Formula & Symmetry & System & Method & Result \\
\hline
SnLa$_6$Sb & No. 123 & - & DFT-HSE06 & density of electronic states g(E) within roughly 0.4 eV on either side of the Fermi level 1.005 states/eV per atom \\
Bi$_2$Hg(0001) surface & No. 164 & t$_{film}$ = 10.7 Å & DFT-PBEsol & surface energy γ 0.74 J/m^2 \\